Task: estimate the r2SCAN+rVV10 result for the band of the Si-H stretch of SiH bonded to Ge and two Si (one mode per cell) at the reacting site after the step SiH3Cl(g) → SiH2Cl* + H* (at the two atoms of one dimer (bare Si and bare Ge)) on clean Si(001)-2×1 (2.4 nm² cell) (remark: the product may have lower forms).
Answer: mean bond distance of the stretching bonds 1.492 Å and Cartesian interatomic force constant along the bond 16.2 eV/Å²